Calculated properties

- NbW2Mo4 in C2/m, +1.6% uniaxial strain along [001]: DFT (r2SCAN) (remark: doubtful) strain energy per atom 3.507 meV atom⁻¹
- Hf4CoGa in P4/mcc: SevenNet-0 (machine-learned potential) E_form -0.40 eV atom⁻¹
- Mg2Sc2Li in I4/mmm: PET-OMat-S (machine-learned potential) bulk elastic modulus 39 GPa
- SnRe2S5Te in P3m1: MS2 (remark: doubtful: it includes the strain energy of another functional's geometry) E_form -0.09 eV atom⁻¹
- MnFe2Al in I4/mmm: SevenNet-0 (machine-learned potential) E_form -0.24 eV atom⁻¹
- Nb5CuAl4 in P4/mmm, biaxial ε∥ = +1.6%, (110) plane: DFT (r2SCAN) a-axis lattice constant 2.796 Å, cell parameter along the c axis 20.95 Å, crystallographic density Dx 6.456 g/cm^3, average nearest-neighbor distance ⟨dNN⟩ 2.781 Å, minimum distance from Cu to its nearest neighbors 2.745 Å, maximum first-shell bond length around copper 2.805 Å
- Nb3Ta5 in P4/mmm: MACE-MPA-0 (machine-learned potential) average volume per atom 18.3 Å^3/atom
- Sc3GaAl4N8 in Cm, ε_biax = +2% in the (010) plane, all other strains zero: DFT (r2SCAN) harmonic average of the effective mass of holes over crystal directions 1.231 mₑ, strain energy per atom 11.33 meV atom⁻¹, average in-plane stress (tensile positive) 7.555 GPa
- Mn2AlB2 MAB phase in Cmmm, +2.4% biaxial strain in the (001) plane: DFT (r2SCAN) magnetic moment per atom 0.22 μ_B/atom
- Na2TlNbO4 in I-42m: DFT (PBEsol) E_form -2.02 eV atom⁻¹
- TlNaCdS2 in P2/c: DFT (PBEsol) E_form -0.52 eV atom⁻¹
- CdGe4Se5 in I4/mmm: DFT (r2SCAN) average volume per atom 22.4 Å^3/atom
- Pb2AlNbO6 in Fm-3m, +2.4% uniaxial deformation along [110]: DFT (r2SCAN) harmonic average of the effective mass of holes over crystal directions 0.435 mₑ, strain energy per atom 5.271 meV atom⁻¹, axial stress under uniaxial loading (tensile positive) 5.990 GPa
- Mn3Co4Ga in P4/mmm: DFT (PBEsol) average volume per atom 11.1 Å^3/atom
- Sc4PtZnAlGa in R3m: DFT (r2SCAN) average volume per atom 18.7 Å^3/atom
- LaNiSb in P63/mmc, biaxial ε∥ = +1.2%, (10-10) plane: PET-OMat-S (machine-learned potential) average volume per atom 24.1 Å^3/atom
- AmOBr, freestanding sheet, in-plane εxx = εyy = +1.5%: DFT (r2SCAN) maximum site-projected spin moment 5.439 μ_B, strain energy per atom 4.292 meV atom⁻¹, average in-plane stress (tensile positive) 1.758 N/m
- ScHfSn in P4/nmm: WC average DOS within approximately ±0.2 eV of the Fermi level 0.671 states/eV per atom
- chloranil (C6Cl4O2), biaxial ε∥ = +1.5%, (001) plane: r2SCAN+rVV10 (remark: doubtful) electron effective mass 3.80 mₑ
- C3Cl3N3 in C2/c: DD-r2SCANH computed minimum direct band gap 7.533 eV
- La2LuNiAl3Ge2 in Amm2, +1% uniaxial strain along [010]: DFT (r2SCAN) average DOS within approximately ±0.2 eV of the Fermi level 0.459 states/eV per atom, strain energy per atom 0.181 meV atom⁻¹, axial stress under uniaxial loading (tensile positive) 0.438 GPa
- Hf3Pt2PdAl3 in P-62m: hybrid DFT (HSE06) lowest zone-center optical phonon frequency (negative if imaginary) 103.7 cm-1
- β-Al2TiO5, +2% uniaxial deformation along [001]: DFT (PBEsol) average volume per atom 10.3 Å^3/atom
- L21 Ni2MnGa: DFT (PBEsol) a-axis lattice constant 5.713 Å, crystallographic density Dx 8.620 g/cm^3, average nearest-neighbor distance ⟨dNN⟩ 2.474 Å [lab value: a = 5.78 Å (austenite), density = 8.09 g/cm³ (L21, powder, X-ray density from cell 5.835 A, X-ray diffraction)]